- an extra Ar atom in amorphous Ta2N, mean over cells, no tunneling: RPBE + harmonic transition-state theory on rescaled r²SCAN geometries and vibrations (remark: not checked against measurements; the glass itself settled at a site, which makes this unsure; the chain of hops may not join up in DFT; mostly host atoms move at a saddle, so the prefactor is poor; a most stable site has a host atom moved to another place, and a lower one may have been missed; leaves out a cell with no converged saddle; for H in metallic glasses such barriers are mostly above the measured ones; a learned potential made the glass; may be off by several orders of magnitude) log₁₀ D (D in m²/s) at 25 °C -92.2, log₁₀ D (D in m²/s) at 100 °C -75.1, log₁₀ D (D in m²/s) at 400 °C -44.8
- Hf-site C near the a-HfO2/a-SiO2 interface, at a depth of 0.1 Å in amorphous SiO2 from interface 2, 7-fold coordinated by O: TASK (remark: one site in one model; shallow levels aren't counted; includes a wider rearrangement of the stack) stable defect charge at EF − EV = 0, with EV that of a-HfO2 1 e, stable charge state at the CBM of amorphous HfO2 -4 e
- H-transfer step from adsorbed HCN to the Rh(100) surface, HCN* → CN* + H*: rev-vdW-DF2 (remark: this method missed its lab check) activation energy from the adsorbed reactant 0.63 eV, apparent activation energy relative to the gas-phase reactant -1.57 eV
- product complex of the gas-phase ligand exchange Hf(N(CH3)2)4 + Al(CH3)3 → Hf(N(CH3)2)3(CH3) + Al(N(CH3)2)(CH3)2, spin singlet: ωB97M-V//ωB97X-D3(BJ) (remark: not checked against measurements) relative enthalpy at 298 K (vs. separated reactants) -166.5 kJ/mol
- AlN(0001), with three F for every four top Al atoms, Cl atom (bonded to Zr, and to Al of the surface; one of 2 alike) of intact adsorbed ZrCl4, coverage 1.00 per nm²: r²SCAN on r²SCAN+rVV10 geometries (remark: the slab has an unscreened polarization field; a bond of the surface opens) Bader atomic charge q(Cl) in the electronic ground state -0.70 e, Cl Bader charge (core-hole state, incl. hole charge) 0.02 e, increase in the adsorbate's Bader electron population with the core hole (an overestimate of the charge transfer) 0.15
- hydrogen interstitial defect in a-Sn-Zn-O, Sn/Zn = 1/2, 154-atom supercell, sample 2, EF at the CBM, referenced to ½H2: r²SCAN (remark: a learned potential made the glass; not checked against measurements) formation energy at the most stable site in charge state -1 (hydride only at charge -1) 0.36 eV, most-stable-site formation energy (charge -1, OH plus two adjacent trapped electrons) -0.38 eV
- MFM capacitor at V = 0 (film: Pca21 Hf0.5Zr0.5O2 (001), both electrodes: TaN (111) with Ta termination), 8 cation planes thick, ordered alloy, rock-salt TaN strained to fit the film, abrupt single-domain model, polarization counted from cubic fluorite, with 1/2 O removed and 1/2 N added for each outermost cation at its top interface: PBEsol on r²SCAN+rVV10 geometries (remark: not checked against measurements; an electrode reconstructed; a band edge is near the Fermi level in r2SCAN+rVV10, so carriers may spill into the film; electrons in the film probably pin an interface's barrier) average electron barrier of the two contacts, poled up minus poled down -0.90 eV
- SiO2 on Si3N4, Si atom (bonded to 4 N at 1.66 to 1.84 Å; 2.9 Å from the defect's centre; 4.5 Å into the amorphous Si3N4 from the other interface) at a Si dangling bond (backed by three N) with Sb in place of the Si (charge 0; 6.6 Å into the amorphous Si3N4 from the interface) in a stack: r²SCAN ΔSCF on HSE06 geometries (remark: atoms' shifts narrowly missed their lab check; one small model of the interface; the frozen core made Si's shifts 12% too large in test molecules) Si 2p BE shift vs. the same atom without the defect -0.22 eV
- XeF2 adsorbed on bare bixbyite-structured Y2O3(111), molecular adsorption, coverage 0.52 nm⁻²: ωB97M-V//r²SCAN+rVV10 (remark: not checked against measurements; at best metastable, as a reacted form is lower in r2SCAN+rVV10) adsorption energy, defined as E(adsorbate/surface) − E(surface) − E(free adsorbate) -0.48 eV
- a single Pt adatom at an A step (with a square microfacet) of Au(111): transition-state theory on PBEsol with r²SCAN+rVV10's prefactor (remark: the same calculation in r2SCAN+rVV10 missed its lab check on barriers) hopping rate per path for step descent at 25 °C 3.0 s⁻¹, hopping rate per path for step descent at 100 °C 720 s⁻¹, hopping rate per path for step descent at 250 °C 360000 s⁻¹, hopping rate per path for step descent at 400 °C 1.2e+07 s⁻¹
- reaction SiH3Cl* → SiH3* + Cl* on Ni/Si-terminated NiSi(111) with 1.9 dmap (1-dimethylamino-2-propoxide) per nm² preadsorbed, 1.54 nm² cell, dmap: 1-dimethylamino-2-propoxide: rev-vdW-DF2 (remark: not checked against measurements; the layer has a lower arrangement that the search missed) reaction energy with each species adsorbed separately -1.03 eV
- MFM capacitor at V = 0 (film: Pca21 Hf0.5Zr0.5O2 (001), both electrodes: W (110)), film of 8 cation layers, cation-ordered alloy, lattice-matched bcc W, sharp interfaces and one domain, cubic fluorite as the P = 0 reference, first metal plane of the top electrode made of Nb, P down, away from the top interface: r²SCAN+rVV10 (remark: the same calculation in HSE06 missed its lab check) conduction-band offset from the electrode Fermi level (P away from the interface) 1.16 eV, electron Schottky barrier height with polarization pointing toward the interface 2.03 eV, depth of the valence-band maximum below the electrode Fermi level (P away from the interface) 3.47 eV, hole injection barrier at the electrode to which the polarization points 2.60 eV
- amorphous InGaZnO_x (In/Ga/Zn molar ratio 1/4/1), Ga atom (with a share of the trapped electrons; neighbours O at 1.91, 1.92 and 1.95 Å; nearest metal Zn at 2.41 Å; 1.73 Å from the defect) at an O vacancy holding one H (charge -1; as H on metal; the missing O was bonded to 2 Ga and 1 Zn; nearest metals Zn at 1.6 Å, Ga at 1.7 Å, Ga at 1.9 Å, Ga at 3.2 Å and Ga at 3.2 Å): r²SCAN (remark: such values missed their lab check; a learned potential made the glass; metals trap two of the electrons, and in HSE06 such forms are almost never as stable as charge +1) C_Q (e²qQ/h) of ⁷¹Ga -25.5 MHz, quadrupole asymmetry parameter η 0.43
- adsorbed SiCl4 on Si-terminated Mo3Si(110) carrying 4.4 pre-adsorbed Cl per nm², A = 1.35 nm²: r²SCAN+rVV10//rev-vdW-DF2 (remark: the same calculation in rev-vdW-DF2 missed its lab check on clean surfaces; it binds differently on the clean surface) ΔE_ads relative to the clean surface (positive = weaker adsorption) -0.11 eV
- CH2* → CH* + H* on Si-terminated TaSi2(10-12) with 15.7 Si/nm² preadsorbed, A = 1.53 nm²: optB88-vdW//rev-vdW-DF2 (remark: the same calculation in rev-vdW-DF2 missed its lab check on clean surfaces' barriers; the surface itself rearranges; the layer rearranges into a higher form than its reference, and a lower one may exist; an adsorbed state may be short-lived; the layer has a lower arrangement that the search missed; the barrier may be too high, as the path starts above the reactants' lowest state; the layer is metastable; only an estimate, as no saddle converged) reverse activation barrier from the separately adsorbed products 1.70 eV
- ordered AlSb0.75As0.25 (P-43m, no. 215), Sn-on-Sb substitution (Sn_Sb), ordered alloy, chemical potentials referenced to the elemental phases: r²SCAN+rVV10 with HSE06 band edges (remark: not checked against measurements) defect formation enthalpy with the Fermi energy at midgap 1.28 eV, thermodynamically stable charge state at EF = E_VBM + Eg/2 -1 e
- (001)-oriented monoclinic HfO2 after surface hydroxylation (7.6 × 10¹⁴ OH/cm² in bridging sites), Cl atom (in Cl5Si2; bonded to Si; Cl-Si 2.04 Å; one of 2 alike) of the adsorbed product of the step O-H* + Si2Cl6 → O-Si(SiCl3)Cl2* + HCl (SiCl3 = trichlorosilyl), surface coverage 0.95 nm⁻²: PBEsol ΔSCF on r²SCAN+rVV10 geometries (remark: not checked against measurements; the product may have lower forms) Cl 2p3/2 BE shift (reference: Cl attached to Si in Si2Cl6 vapor) -1.88 eV
- aqueous-phase reaction of HF plus H3O⁺ with the scandium silicate model cluster Sc(OH)2(H2O)–OSi(OH)3 that breaks the Sc–O bond, 3 additional explicit water molecules, 1 M preassociated etchant, incoming ligand binds to the metal first: LC-ωPBE-D3(BJ)/SMD//B3LYP-D4 (remark: this method missed its lab check; the metal has fewer neighbors than in many solids, so may react far more easily than its film; the metal may hold too few waters; ωB97M-V's barriers on metals are below measured ones; forms with a further bridge, which can be much lower, were left out) ΔG‡(25 °C, largest rise from reactants or any earlier minimum) 52.7 kJ/mol, log10(k_Eyring/s⁻¹) per bond at 25 °C with 1 mol/L pre-associated etchant 3.6
- an extra Co atom in amorphous silicon oxycarbide with 9% C and no H, charge 0, mean over cells' lowest sites: PBEsol on r²SCAN geometries (remark: not checked against measurements; the glass is a bond-switching model; an electronic state is unsure; this method may prefer other sites) solution energy with bulk cobalt as the reference state 3.05 eV, E_sol vs. isolated Co atom -2.77 eV
- wet-etch scission of the Si-Si bond of the boron-doped silicon model cluster Si(OH)3-SiH2BH3⁻ by OH⁻, associative pathway, 3 additional explicit waters, etchant concentration 1 mol/L: LC-ωPBE-D3(BJ)/SMD//B3LYP-D4 (remark: this method missed its lab check; the change with temperature is unreliable; continuum solvation is poor at so high a charge) log₁₀(k_TST/s⁻¹) per bond (80 °C, [etchant] = 1 M) -3.3
- elementary step MoO(OH)Cl2* + * → MoO2Cl2* + H* on Mo5Si3(110) with Si termination: harmonic transition-state theory on r²SCAN+rVV10//rev-vdW-DF2 (remark: the same calculation in rev-vdW-DF2 missed its lab check on barriers) base-10 logarithm of the per-site reverse rate constant in s⁻¹ at 300 °C and unit coverages 2.9
- amorphous ternary oxide containing indium and zinc in a mole ratio of 2 to 1, O atom (bonded to 2 In and 2 Zn; 2.84 Å from the defect) at interstitial H (charge -1; as H on metal; nearest metals In at 1.9 Å, In at 2.0 Å, In at 2.2 Å, In at 3.0 Å and Zn at 3.3 Å): r²SCAN (remark: not checked against measurements; a learned potential made the glass; usually not the lowest form at this charge; includes a lasting rearrangement of the glass; without the cell's charged background, about 0.2 eV higher per unit of positive charge; with the core hole its sign may differ) initial-state O 1s core-level shift (CLS) from the mean O binding energy in the defect-free film 0.06 eV, initial-state O 1s core-level binding energy shift relative to the same atom in the defect-free structure 0.15 eV
- amorphous ternary oxide containing gallium and zinc in a mole ratio of 1 to 5, Zn atom (bonded to 4 O; 3.46 Å from the defect) at an O vacancy (charge +2; the missing O was bonded to 1 Ga and 3 Zn; nearest metals Zn at 1.8 Å, Zn at 2.1 Å, Zn at 2.3 Å, Ga at 2.5 Å and Zn at 3.2 Å): r²SCAN (remark: such values missed their lab check; a learned potential made the glass) nuclear quadrupole coupling constant C_Q of ⁶⁷Zn 22.6 MHz, quadrupole asymmetry parameter η 0.82
- zirconium disilicide (ZrSi2) (Cmcm, no. 63), S at an interstitial site (S_i), another low-energy site, S kicks out an Si and takes its site, S next to 3 Si and 4 Zr, host Si displaced off lattice sites, 0.42 Å from the nearest ideal Si site: r²SCAN partial charge on sulfur from Bader analysis -1.20 e, sulfur atomic volume V from Bader partitioning 18.8 Å3
- rhombohedral lanthanum aluminate, Ga_i migration, path: the lowest for long-range travel along one line, charge +3: r²SCAN (remark: not checked against measurements) migration barrier 0.68 eV
- clean Al(111), ordered monolayer of the phosphonic acid C4H11O3P (R-PO(OH)2 → RPO3* + H2, R = butyl), surface density 4.15 molecules per nm², 2 in each cell: r²SCAN+rVV10 on rev-vdW-DF2 geometries (remark: this kind of calculation missed its lab check; such changes were mostly too negative; a thicker slab binds a little more weakly) WF shift vs. uncoated substrate -1.22 eV
- monoclinic P21/c HfO2 with 6.25% cation-site Lu doping and 1.56% of O sites vacant for charge compensation, epitaxially strained to the (111) plane of the polar phase at 0% biaxial strain, in its own lowest-energy orientation, single Hf30Lu2O63 SQS: r²SCAN+rVV10 (remark: the monoclinic phase is strongly distorted) unit-cell volume per cation site 35.05 Å3, mean biaxial stress (tension positive) 3.1 GPa
- hydroxylated wurtzite ZnO(0001) with 5.6 bridging OH/nm², reaction OH* + EtSH → SEt* + H2O (surface group's replacement), surface supercell of 1.08 nm²: r²SCAN+rVV10 (remark: not checked against measurements; a higher saddle may lie on the way; the polar slab has an unscreened field; the product isn't quite the equation's; the saddle covers only a later part of the step; the saddle covers only part of the step) reverse activation energy from the adsorbed products 0.01 eV
- substitution of C5H10NO2S⁻ for H2O in aqueous [Fe(H2O)6]³⁺ to form [Fe(C5H11NO2S)(OH)(H2O)4]²⁺, ligand, in any protonation state: L-methioninate: LC-ωPBE-D3(BJ)/SMD//B3LYP-D4 with no outer waters (remark: the same calculation in ωB97M-V/SMD missed its lab check; the method's mean absolute error on like measurements is 10.4 log units) log10 of the stability constant at 25 °C 24.7
- additional O atom in a-Hf41Si11N48, mean over sampled cells, zero-point vibrations neglected: r²SCAN (remark: not checked against measurements; an unconverged hop may be higher; the glass itself settled at a saddle, which makes this unsure; a most stable site has a host atom moved to another place, and a lower one may have been missed; for H in metallic glasses such barriers are mostly above the measured ones; a learned potential made the glass) diffusion barrier 2.87 eV
- Mn_Co at the Σ9 (221)[1-10] STGB in fluorite-type CoSi2, with 0.79 solute atoms per square nanometre: LDA (remark: a lower, rearranged form isn't counted; the functionals differ on the solute's moment) magnetic moment of the Mn solute 0.00 μ_B
- single W atom adsorbed on the Ru(0001) surface at 1/4 ML O coverage: r²SCAN+rVV10 (remark: this method missed its lab check on metal adatoms; the slab's magnetism may be an artefact; the added element's arrangement is assumed; one such structure, met by chance) E_ads relative to the isolated atom, incorporated or surface-restructured configuration -8.039 eV